First-principles data

Calculations on a C atom (in a molecule with no bond to the surface; bonded to 3 H and N; one of 2 alike) of intact adsorbed 1,3-dimethylimidazol-2-ylidene on (101)-oriented α-cristobalite SiO2 with surface concentrations of 2.4 × 10¹⁴ OSi(CH3)3/cm² and 2.4 × 10¹⁴ OH/cm² (θ = 0.61 nm⁻²) with r2SCAN on r2SCAN+rVV10 geometries (remark: one of several forms of this termination) yield a Bader atomic charge q(C) in the electronic ground state of 0.30 e, a C Bader charge (core-hole state, incl. hole charge) of -0.77 e, an adsorbate Bader electron gain in the core-hole state (overstates charge transfer) of 0.09 and a range of initial-state C 1s core-level shifts among like atoms (max − min) of 0.20 eV. Calculations on a C atom (bonded to 3 C and N; C-C 1.53 Å, C-N 1.56 Å) of intact adsorbed SiH2(NHtBu)2 on pristine (0001) facet of β-phase Si3N4 (θ = 0.67 nm⁻²) with r2SCAN on r2SCAN+rVV10 geometries (remark: the surface is metastable, as it has a lower form; partly dissociated, with a bond stretched by over 18%; at best metastable, as a reacted form is lower) yield a Bader atomic charge q(C) in the electronic ground state of 0.28 e, a C Bader charge (core-hole state, incl. hole charge) of -0.74 e and an adsorbate Bader electron gain in the core-hole state (overstates charge transfer) of 0.16. With r2SCAN on r2SCAN+rVV10 geometries, we obtain for a C atom (in C6H15O3Si; bonded to 2 H, O and C; one of 3 alike) of reacted Si(OEt)4 (split into C6H15O3Si (on Hf and O) and C2H5O (on Hf)) on fluorinated monoclinic HfO2(001), with 7.6 bridging F per nm² (coverage 0.95 per nm²) (remark: one of several forms of this termination; the surface is metastable, as it has a lower form; other products may be lower) a Bader atomic charge q(C) in the electronic ground state of 0.46 e, a C Bader charge (core-hole state, incl. hole charge) of -0.57 e, an adsorbate Bader electron gain in the core-hole state (overstates charge transfer) of 0.11 and a range of initial-state C 1s core-level shifts among like atoms (max − min) of 0.12 eV. Calculations on a C atom (bonded to 3 H and C; one of 3 alike) of intact adsorbed dicobalt hexacarbonyl tert-butylacetylene on clean, distorted cubic TaN(100) surface (θ = 0.65 nm⁻²) with r2SCAN on r2SCAN+rVV10 geometries (remark: the thin slab distorts; the surface is metastable, as it has a lower form; a lower magnetic state wasn't used; partly dissociated, with a bond stretched by over 18%) yield a Bader atomic charge q(C) in the electronic ground state of -0.05 e and a range of initial-state C 1s core-level shifts among like atoms (max − min) of 0.27 eV. Calculations on a C atom (bonded to O and 2 C; one of 2 alike) of intact adsorbed 2,2,6,6-tetramethyl-3,5-heptanedione (enol) on a-Al2O3 functionalized with OH at 7.2 groups/nm² (θ = 0.45 nm⁻²) with r2SCAN on r2SCAN+rVV10 geometries (remark: one small patch, and a learned potential made the glass; the surface is metastable, as it has a lower form) yield a Bader atomic charge q(C) in the electronic ground state of 0.59 e and a range of initial-state C 1s core-level shifts among like atoms (max − min) of 0.10 eV. With r2SCAN on r2SCAN+rVV10 geometries, we obtain for a C atom (bonded to 3 H and C) of intact adsorbed Si(nPr)(OMe)3 on Ru(0001), with a quarter layer of O in hcp hollows (2×2) (coverage 0.57 per nm²) a Bader atomic charge q(C) in the electronic ground state of -0.02 e, a C Bader charge (core-hole state, incl. hole charge) of -1.11 e and an adsorbate Bader electron gain in the core-hole state (overstates charge transfer) of 0.20. Calculations on C trapped at a vacancy in Ta (space group P42/mnm) (the lowest of the inequivalent Ta sites, C next to 7 Ta, host Ta displaced off the lattice sites) with r2SCAN yield a net Bader charge of carbon of -1.80 e and a volume of the C atom's Bader basin of 11.4 Å³. Calculations on a C atom (bonded to 3 H and N; one of 6 alike) of intact adsorbed P(NMe2)3 on bare (111)-oriented copper surface (θ = 1.14 nm⁻²) with r2SCAN on r2SCAN+rVV10 geometries yield a Bader atomic charge q(C) in the electronic ground state of 0.33 e and a range of initial-state C 1s core-level shifts among like atoms (max − min) of 0.28 eV. Calculations on a C atom (in CH3; bonded to 3 H, and to Ge of the surface) of reacted InMe3 (split into C2H6In (on Ge) and CH3 (on Ge)) on Ge(100)-(2×1), with one H on each dimer atom (coverage 0.78 per nm²) with r2SCAN on r2SCAN+rVV10 geometries (remark: other products may be lower) yield a Bader atomic charge q(C) in the electronic ground state of -0.43 e, a C Bader charge (core-hole state, incl. hole charge) of -1.25 e and an adsorbate Bader electron gain in the core-hole state (overstates charge transfer) of 0.44. With r2SCAN on r2SCAN+rVV10 geometries, we obtain for a C atom (in C6H16HfN2; bonded to 2 H, N and C; one of 2 alike) of the adsorbed product of the step O-H* + O-Hf(NEtMe)3* → (O)2Hf(NEtMe)2* + HNEtMe (earlier: Hf(NEtMe)4 binds at O-H and loses NEtMe as HNEtMe) on a-InGaZnO4 functionalized with OH at 6.9 groups/nm² (θ = 0.86 nm⁻²) (remark: one small patch, and a learned potential made the glass; the surface is metastable, as it has a lower form; the product may have lower forms) a Bader atomic charge q(C) in the electronic ground state of 0.35 e, a C Bader charge (core-hole state, incl. hole charge) of -0.79 e, an adsorbate Bader electron gain in the core-hole state (overstates charge transfer) of 0.15 and a range of initial-state C 1s core-level shifts among like atoms (max − min) of 0.11 eV. With r2SCAN on r2SCAN+rVV10 geometries, we obtain for a C atom (in C4H10N; bonded to 2 H, N and C; one of 2 alike) of reacted SiH2(NEt2)2 (split into C4H12NSi (on Si) and C4H10N (on Si)) on bare (100)-oriented silicon surface with asymmetric dimers in a primitive (2×2) pattern (θ = 0.42 nm⁻²) (remark: other products may be lower) a Bader atomic charge q(C) in the electronic ground state of 0.42 e, a C Bader charge (core-hole state, incl. hole charge) of -0.75 e, an adsorbate Bader electron gain in the core-hole state (overstates charge transfer) of 0.27 and a range of initial-state C 1s core-level shifts among like atoms (max − min) of 0.16 eV. With r2SCAN on r2SCAN+rVV10 geometries, we obtain for a C atom (in C8H19N2Ta; bonded to 2 H, N and C; C-N 1.46 Å, C-C 1.52 Å) of the adsorbed product of the step O-H* + O-Ta(NtBu)(NEt2)2* → (O)2Ta(NtBu)(NEt2)* + HNEt2 (earlier: Ta(NtBu)(NEt2)3 binds at O-H and loses NEt2 as HNEt2) on amorphous Ta2O5 with 4.7 OH per nm² (coverage 0.79 per nm²) (remark: one small patch, and a learned potential made the glass; the surface is metastable, as it has a lower form; the product may have lower forms) a Bader atomic charge q(C) in the electronic ground state of 0.39 e, a C Bader charge (core-hole state, incl. hole charge) of -0.71 e and an adsorbate Bader electron gain in the core-hole state (overstates charge transfer) of 0.14. Calculations on a C atom (bonded to 2 H and 2 C; C-C 1.51 to 1.52 Å) of intact adsorbed BuNH2 on bare (110)-oriented tungsten surface (θ = 0.88 nm⁻²) with r2SCAN on r2SCAN+rVV10 geometries yield a Bader atomic charge q(C) in the electronic ground state of 0.04 e, a C Bader charge (core-hole state, incl. hole charge) of -1.08 e and an adsorbate Bader electron gain in the core-hole state (overstates charge transfer) of 0.39. Calculations on a C atom (in CH3; bonded to 3 H, and to O of the surface) of reacted AlMe2(OiPr) (split into C4H10AlO (on Cu and O) and CH3 (on O)) on clean (111) surface of Cu2O (θ = 0.81 nm⁻²) with r2SCAN on r2SCAN+rVV10 geometries (remark: another termination may be more stable; the surface is metastable, as it has a lower form; includes a rearrangement of the slab; other products may be lower) yield a Bader atomic charge q(C) in the electronic ground state of 0.46 e. With r2SCAN on r2SCAN+rVV10 geometries, we obtain for a C atom (bonded to H, 2 C and Co; one of 5 alike) of intact adsorbed CoCp2 on NiSi(010) (clean surface, Pnma indexing, b = shortest axis) (θ = 0.89 nm⁻²) (remark: the thin slab distorts; the surface is metastable, as it has a lower form; partly dissociated, with a bond stretched by over 18%; a bond of the surface opens) a Bader atomic charge q(C) in the electronic ground state of 0.04 e, a C Bader charge (core-hole state, incl. hole charge) of -1.23 e, an adsorbate Bader electron gain in the core-hole state (overstates charge transfer) of 0.84 and a range of initial-state C 1s core-level shifts among like atoms (max − min) of 0.21 eV. With r2SCAN on r2SCAN+rVV10 geometries, we obtain for a C atom (bonded to 3 H and N; one of 8 alike) of intact adsorbed Hf(NMe2)4 on AlN(10-10) with one OH on each surface Al atom and one H on each surface N atom (θ = 1.08 nm⁻²) (remark: the surface is metastable, as it has a lower form; at best metastable, as a reacted form is lower) a Bader atomic charge q(C) in the electronic ground state of 0.36 e, a C Bader charge (core-hole state, incl. hole charge) of -0.74 e, an adsorbate Bader electron gain in the core-hole state (overstates charge transfer) of 0.08 and a range of initial-state C 1s core-level shifts among like atoms (max − min) of 0.67 eV.